Task: estimate the a collision-limit estimate on CCSD(T)//PBE0-D3(BJ) result for the gas-phase reaction Ga(CF3)Cl2 → GaCl2 + CF3 (remark: not checked against measurements).
Answer: upper-bound log10 k(p→∞) at 200 °C, with k in s⁻¹ -12.9, upper-bound log10 k(p→∞) at 300 °C, with k in s⁻¹ -7.5 and upper-bound log10 k(p→∞) at 400 °C, with k in s⁻¹ -3.7

Task: estimate the a collision-limit estimate on PBE0-D3(BJ) result for the gas-phase reaction Fe(guan)3 → Fe(guan)2 + guan (guan: N,N'-diisopropyl-2-dimethylamidoguanidinato) (remark: not checked against measurements; a ground state's spin is unsure).
Answer: upper-bound log10 k(p→∞) at 200 °C, with k in s⁻¹ 5.8, upper-bound log10 k(p→∞) at 300 °C, with k in s⁻¹ 8.7 and upper-bound log10 k(p→∞) at 400 °C, with k in s⁻¹ 10.7

Q: What does a collision-limit estimate on PBE0-D3(BJ) give for the gas-phase reaction TaCl4(OAc) → TaCl4 + OAc (remark: not checked against measurements)?
A: The upper-bound log10 k(p→∞) at 200 °C, with k in s⁻¹ is -23.4, the upper-bound log10 k(p→∞) at 300 °C, with k in s⁻¹ is -15.8 and the upper-bound log10 k(p→∞) at 400 °C, with k in s⁻¹ is -10.6.

Task: estimate the a collision-limit estimate on ωB97M-V//PBE0-D3(BJ) result for the gas-phase reaction BMe2(Me-amd) → BMe2 + Me-amd (Me-amd: N,N'-dimethylacetamidinato) (remark: not checked against measurements).
Answer: upper-bound log10 k(p→∞) at 200 °C, with k in s⁻¹ -35.0, upper-bound log10 k(p→∞) at 300 °C, with k in s⁻¹ -25.4 and upper-bound log10 k(p→∞) at 400 °C, with k in s⁻¹ -18.6